formula	symmetry	theory	remark	DOS within ~0.2 eV of E$_{F}$ [states/eV per atom]	average v$_{F}$ [10⁵ m/s]	degree of spin polarisation around E$_{F}$ [%]	largest local magnetic moment (spin contribution) [μ_B]
cubic Fe2 Ga1 Mn1	Fm$\bar{3}$m, no. 225	HLE17	not the ground state	1.092	2.420	-68.73	3.097